First-principles data

compound  case  functional  remark  polycrystalline bulk modulus in the Hill approximation [GPa]  polycrystalline shear modulus in the Hill approximation [GPa]
polar Pca2₁ phase of HfO2 with 6.25 cat.% La and 3.12 cat.% W  fully relaxed, single Hf29La2WO64 SQS  r2SCAN+rVV10  not checked against measurements  208  108
Tm-substituted m-phase HfO2 (P21/c) with a Tm cation fraction of 6.25% and a compensating O-vacancy fraction of 1.56%  fully relaxed, single Hf30Tm2O63 SQS  r2SCAN+rVV10  not checked against measurements  190  100
polar Pca2₁ phase of HfO2 with 6.25 cat.% Sr and 6.25 cat.% W  fully relaxed, single Hf28Sr2W2O64 SQS  DFT-LDA  not checked against measurements  219  107
polar Pca2₁ phase of HfO2 with 9.38 cat.% La and 9.38 cat.% V  fully relaxed, single Hf26La3V3O64 SQS  DFT-LDA  not checked against measurements  93  70
polar o-phase Hf0.5Zr0.5O2 (Pca21, No. 29) with anion-site fractions of 3.12% N and 3.12% F  fully relaxed, single Hf16Zr16O60N2F2 SQS  r2SCAN meta-GGA  not checked against measurements  216  110
HfO2 (polar orthorhombic, No. 29) doped with La on 12.5% of cation sites and F on 6.25% of anion sites  fully relaxed, single Hf28La4O60F4 SQS  r2SCAN+rVV10  not checked against measurements  207  98
polar orthorhombic (Pca21) HfO2 with Ca on 6.25% of the cation sites and Nb on 12.5% of the cation sites  stress-free, one quasi-random Hf26Nb4Ca2O64 cell  DFT-LDA  not checked against measurements  226  109
polar orthorhombic (Pca21) Hf0.5Zr0.5O2 with Y on 3.12% of the cation sites and F on 1.56% of the anion sites  stress-free, one quasi-random Zr16Hf15YO63F cell  r2SCAN meta-GGA  not checked against measurements  211  110
polar o-phase ZrO2 (Pca2_1) doped with Mg on 3.12% of cation sites, with 1.56% of the O sites vacant for charge compensation and a further 3.12% vacant uncompensated  fully relaxed, single Zr31MgO61 SQS  DFT-LDA  not checked against measurements  213  96
polar orthorhombic (Pca21) HfO2 with Sc on 3.12% of the cation sites and V on 3.12% of the cation sites  stress-free, one quasi-random Hf30ScVO64 cell  DFT-LDA  not checked against measurements  181  107
Al,Cl-codoped t-ZrO2 (P42/nmc) with 3.12% Al on the cation sublattice and 1.56% Cl on the anion sublattice  fully relaxed, single Zr31AlO63Cl SQS  r2SCAN+rVV10  not checked against measurements  184  65
polar orthorhombic (Pca21) HfO2 with La on 6.25% of the cation sites and compensating vacancies on 1.56% of the O sites, with the dopants filling adjacent cation planes in turn, normal to the polar phase's b axis  stress-free, Hf30La2O63 cell  r2SCAN+rVV10  not checked against measurements  207  108
silicon-doped Hf0.25Zr0.75O2 in the polar Pca2_1 phase, Si on 6.25% of cation sites  fully relaxed, single Zr23Hf7Si2O64 SQS  DFT-LDA  not checked against measurements; a more distorted form of the stress-free polar phase is lower; uncertain, as one strain is very soft  209  89
HfO2 (polar orthorhombic Pca2₁) doped with Li on 6.25% of the cation sublattice and charge-balanced by vacancies on 4.69% of O sites  fully relaxed, single Hf30Li2O61 SQS  GGA-PBEsol  not checked against measurements; uncertain, as one strain is very soft  190  75
dual cation-doped m-HfO2 (P21/c) with Y on 12.5% and Ge on 6.25% of cation sites and charge-compensating vacancies on 3.12% of O sites  fully relaxed, single Hf26Y4Ge2O62 SQS  r2SCAN+rVV10  not checked against measurements  162  87
polar Pca2₁ phase of Hf0.5Zr0.5O2 with 6.25 cat.% Sr and 12.5 cat.% Ta  fully relaxed, single Hf13Zr13Ta4Sr2O64 SQS  HSE06 hybrid DFT  not checked against measurements  181  94
Hf0.5Zr0.5O2 (polar orthorhombic, No. 29) doped with Ta on 12.5% of cation sites and N on 6.25% of anion sites  fully relaxed, single Hf14Zr14Ta4O60N4 SQS  GGA-PBEsol  not checked against measurements  220  110
t-phase Hf0.5Zr0.5O2 (space group P42/nmc) with 6.25 cation% Sr and 6.25 cation% W  fully relaxed, single Hf14Zr14Sr2W2O64 SQS  r2SCAN+rVV10  not checked against measurements; the tetragonal cell is distorted, and is tetragonal only on average  170  51
(La, P) co-doped monoclinic HfO2 (P21/c) with 6.25% La and 6.25% P on the cation sites  fully relaxed, single Hf28La2P2O64 SQS  r2SCAN+rVV10  not checked against measurements  179  81
polar Pca2₁ phase of HfO2 with 6.25 cat.% Ca and 6.25 cat.% W  fully relaxed, single Hf28Ca2W2O64 SQS  DFT-LDA  not checked against measurements  223  111
Hf0.5Zr0.5O2 (polar orthorhombic, No. 29) doped with Al on 6.25% of cation sites and Cl on 3.12% of anion sites  fully relaxed, single Hf15Zr15Al2O62Cl2 SQS  GGA-PBEsol  not checked against measurements; uncertain, as one strain is very soft  178  93